Calculated properties

rev-vdW-DF2 predicts that an ordered monolayer of the phosphonic acid C12H24F3O3P (R-PO(OH)2 → RPO3H* + H*, R = 12,12,12-trifluorododecyl, H* on a surface anion) on uncoated wurtzite-phase ZnO (10-10) (surface density 3.98 molecules per nm², 2 in each cell) (remark: protons moved, so the layer isn't quite the equation's product) has a number of gauche dihedrals in the tail chains of 0 per cell, a number of adsorbate–surface bonds averaged over the molecules of 2 per molecule and a mean bonding distance between oxygen in the molecule and zinc in the surface of 2.04 Å.
rev-vdW-DF2 gives an ordered monolayer of the thiol C11H22S (R-SH → RS* + ½ H2, R = undec-10-enyl) on pristine TiN(100) (surface density 4.48 molecules per nm², 2 in each cell) a number of gauche dihedrals in the tail chains of 0 per cell, a number of adsorbate–surface bonds averaged over the molecules of 1.5 per molecule and a mean bonding distance between sulfur in the molecule and titanium in the surface of 2.56 Å.
rev-vdW-DF2 gives an ordered monolayer of the phosphonic acid C12H24F3O3P (R-PO(OH)2 → RPO3H* + H*, R = 12,12,12-trifluorododecyl, H* on a surface anion) on unpassivated (110) face of rutile-structured TiO₂ (surface density 2.61 molecules per nm², 1 in each cell) (remark: sensitive to the slab's thickness) a number of gauche dihedrals in the tail chains of 0 per cell, a number of adsorbate–surface bonds averaged over the molecules of 2 per molecule and a mean bonding distance between oxygen in the molecule and titanium in the surface of 2.04 Å.
rev-vdW-DF2 gives an ordered monolayer of the aminosilane C10H16F9NSi (O-H* + R-SiMe2(NMe2) → O-SiMe2R* + HNMe2, R = 1H,1H,2H,2H-perfluorohexyl) on hydroxylated (0001) surface of α-Al₂O₃ with a bridging OH coverage of 15.3 per nm² (surface density 3.41 molecules per nm², 2 in each cell) a number of gauche dihedrals in the tail chains of 0 per cell, a number of adsorbate–surface bonds averaged over the molecules of 1 per molecule and a mean bonding distance between silicon in the molecule and oxygen in the surface of 1.67 Å.
rev-vdW-DF2 predicts that an ordered monolayer of the carboxylic acid C13H23F3O2 (R-COOH → RCOO* + ½ H2, R = 12,12,12-trifluorododecyl) on bare Ni(111) surface (surface density 3.85 molecules per nm², 1 in each cell) has a number of gauche dihedrals in the tail chains of 0 per cell, a number of adsorbate–surface bonds averaged over the molecules of 2 per molecule and a mean bonding distance between oxygen in the molecule and nickel in the surface of 1.94 Å.
rev-vdW-DF2 predicts that an ordered monolayer of the aminosilane C14H16F17NSi (O-H* + R-SiMe2(NMe2) → O-SiMe2R* + HNMe2, R = 1H,1H,2H,2H-perfluorodecyl) on Si(111), with one OH on each top Si atom (surface density 2.23 molecules per nm², 2 in each cell) has a number of gauche dihedrals in the tail chains of 1 per cell, a number of adsorbate–surface bonds averaged over the molecules of 1 per molecule and a mean bonding distance between silicon in the molecule and oxygen in the surface of 1.66 Å.
rev-vdW-DF2 predicts that an ordered monolayer of the sulfonic acid C4H10O3S (R-SO3H → RSO3* + H*, R = butyl, H* on a surface anion) on bare tetragonal SrTiO3(001), SrO-ended (surface density 3.3 molecules per nm², 1 in each cell) has a number of gauche dihedrals in the tail chains of 0 per cell, a number of adsorbate–surface bonds averaged over the molecules of 4 per molecule and a mean bonding distance between oxygen in the molecule and strontium in the surface of 2.73 Å.
rev-vdW-DF2 predicts that an ordered monolayer of the amine C4H11N (R-NH2 → RNH2*, R = butyl) on bare Nb(110) (5.21 molecules per nm², 2 per cell) has a number of gauche dihedrals in the tail chains of 0 per cell, a number of adsorbate–surface bonds averaged over the molecules of 1 per molecule and a mean bonding distance between nitrogen in the molecule and niobium in the surface of 2.40 Å.